1. Ni<sub>2</sub>Al<sub>3</sub> [P6<sub>3</sub>/mmc, No. 194]: r2SCAN formation energy -0.34 eV/atom [experiment: Ni2Al3 (δ, P-3m1): formation enthalpy -283 kJ/mol (298 K)]
2. Mg<sub>3</sub>Te<sub>2</sub>Se [Immm, No. 71]: r2SCAN formation energy -1.12 eV/atom
3. Hf<sub>3</sub>TaP<sub>4</sub> [P3m1, No. 156]: LDA formation energy -1.24 eV/atom
4. barium aluminum sulfide [I422, No. 97]: PET-MAD-S 1.6 (machine-learned potential) formation energy -1.75 eV/atom
5. HfCrAg [P4/nmm]: optB88-vdW formation energy -0.01 eV/atom
6. Zr<sub>3</sub>TiPd<sub>2</sub> [Amm2, No. 38]: PET-OMat-S (machine-learned potential) formation energy -0.46 eV/atom
7. Ag<sub>2</sub>CdGeTe<sub>4</sub> [I-4, No. 82]: LDA (remark: doubtful: it includes the strain energy of another functional's geometry) formation energy -0.07 eV/atom
8. Ba<sub>2</sub>SrIn<sub>2</sub>AsP<sub>3</sub> [Cm, No. 8]: PBEsol formation energy -0.83 eV/atom
9. Hf2TiSSe5 [P3m1]: rVV10 formation energy -1.27 eV/atom
10. InAlS3 [R3c]: r2SCAN formation energy -0.95 eV/atom
11. MgCd2Zn2Te5 [Imm2]: PBEsol formation energy -0.47 eV/atom
12. Y<sub>2</sub>Rh<sub>2</sub>In [Immm, No. 71]: optB86b-vdW (remark: doubtful: it includes the strain energy of another functional's geometry) formation energy -0.78 eV/atom
13. Sn<sub>2</sub>Ge<sub>4</sub>Se<sub>2</sub>Te<sub>3</sub>S [Cm, No. 8]: r2SCAN formation energy -0.16 eV/atom
14. SrZn5 [P6/mmm]: PBEsol formation energy -0.21 eV/atom
15. Al<sub>3</sub>B<sub>2</sub>P<sub>5</sub> [Imm2, No. 44]: r²SCAN+rVV10 formation energy -0.44 eV/atom
16. Ti<sub>3</sub>PtS<sub>3</sub>Se<sub>5</sub> [P3m1, No. 156]: rev-vdW-DF2 (remark: doubtful: it includes the strain energy of another functional's geometry) formation energy -1.04 eV/atom
17. In3Ga3Se2STe3 [P1]: LDA (remark: doubtful: it includes the strain energy of another functional's geometry) formation energy -0.35 eV/atom
18. HfNbV<sub>2</sub>C<sub>4</sub> [Cmmm, No. 65]: r²SCAN+SOC formation energy -0.63 eV/atom
19. CaH4O2Br2 [C2/m]: PBEsol formation energy -1.49 eV/atom
20. Mg2BeHgZn2Te6 [C2, monoclinic]: LDA (remark: doubtful: it includes the strain energy of another functional's geometry) formation energy -0.46 eV/atom
21. Pt4AlGa3 [Im-3m]: PBEsol formation energy -0.60 eV/atom
22. ZrIr<sub>2</sub>Ga [I4/mmm, No. 139]: WC (remark: doubtful: it includes the strain energy of another functional's geometry) formation energy -0.77 eV/atom
23. TaZrSi4 [Cm]: r2SCAN formation energy -0.02 eV/atom
24. Hg<sub>5</sub>BeSe<sub>2</sub>Te<sub>4</sub> [P3m1, No. 156]: r2SCAN formation energy -0.21 eV/atom
25. MgCaTe<sub>2</sub> [P4/mmm, No. 123]: PBEsol formation energy -1.19 eV/atom
26. Ga3AsSb2 [Cmc21]: PBEsol formation energy -0.16 eV/atom
27. LaAlPAs [Cm, No. 8]: LDA formation energy -0.79 eV/atom
28. CdIn2GeSbAs3 [Cm]: HSE06 formation energy -0.21 eV/atom
29. ZrTiZnIn [P4mm]: LDA formation energy -0.29 eV/atom
30. LiAg2NbSeS3 [Cm]: PBEsol formation energy -0.68 eV/atom
31. RuRhGa<sub>2</sub> [P4/mmm, No. 123]: HSE06 formation energy -0.76 eV/atom
32. Fe<sub>5</sub>Al<sub>3</sub> [Im-3m, No. 229]: OFR2 formation energy -0.22 eV/atom